First-principles data

With r2SCAN meta-GGA, we obtain for diffusion of the pair of substitutional W and a vacancy on Al sites in bulk CsCl-type RhAl (remark: not checked against measurements; not relaxed in its magnetic state) a migration energy (Em) of 3.74 eV.